DFT results

Formula; Symmetry; System; Functional; Electronic DOS in a window of about ±0.2 eV centered on the Fermi energy [states/eV per atom]
α-zirconium monosilicide; Pnma; +1.12% shear deformation between [010] and [100]; LDA; 0.262